| formula | symmetry | method | result |
|---|---|---|---|
| Zn<sub>2</sub>PtSc<sub>2</sub> | Cmmm | r2SCAN | ε<sub>2</sub> at 3 eV excluding the intraband (Drude) term 8.0; ε<sub>2</sub> at 5 eV excluding the intraband (Drude) term 12 |
| ULi<sub>2</sub>Na<sub>3</sub>O<sub>6</sub> | C2/m | r2SCAN | J<sub>s</sub> 0.085 T; spin polarization at the Fermi level -98 % |
| Ga<sub>2</sub>Ni<sub>4</sub>LaSr<sub>2</sub> | C2/m | r2SCAN | elastic stiffness C11 80.4 GPa; elastic stiffness C12 34.3 GPa; elastic stiffness C13 38.5 GPa; elastic stiffness C22 125 GPa; elastic stiffness C23 38.2 GPa; elastic stiffness C33 64.8 GPa |
| VHfF<sub>6</sub> | Fm-3m | r²SCAN+U | electric field gradient V<sub>zz</sub> at Hf -0.019 ×10²¹ V/m²; (V<sub>xx</sub> − V<sub>yy</sub>)/V<sub>zz</sub> at the Hf site 0.00; absolute value of eQV_zz/h at the hafnium nucleus 1.52 MHz; frequency of the uppermost Hf NQR line 0.327 MHz; electric field gradient V<sub>zz</sub> at V 0.008 ×10²¹ V/m²; (V<sub>xx</sub> − V<sub>yy</sub>)/V<sub>zz</sub> at the V site 0.00 |
| Gd3ZnAlS7 | P63 | HSE06 | calculated min. direct gap 3.31 eV |
| GeAsP | C2 | r²SCAN+rVV10 shifted to the HSE06 gap | static index of refraction (electronic only) 3.03; clamped-ion dielectric permittivity ε(∞) 9.18; refractive index at a wavelength of 589 nm 3.47; birefringence in the long-wavelength limit 0.110; birefringence value (Δn) at λ = 589 nm 0.316; energy at which direct absorption first reaches 1 per micrometre 2.39 eV |
| Cu<sub>2</sub>PtY<sub>8</sub> | C2/m | r2SCAN | elastic shear modulus 20.6 GPa; elastic modulus 55.0 GPa; Poisson's ratio 0.33; density 5.96 g/cm³; bulk modulus of elasticity 54.7 GPa; universal anisotropy factor A<sub>U</sub> 2.7 |
| Y3ScP4 | P2/c | r2SCAN | 4d-projected electron count per Y site in the occupied bands 2.0; 3d-projected electron count per Sc site in the occupied bands 1.7; 3p-projected electron count per P site in the occupied bands 4.0; occupied P 3p band center relative to the Fermi level -2.28 eV |